r2SCAN predicts that sodium holmium fluoride [C2] has a mean atomic volume of 13.0 Å³/atom.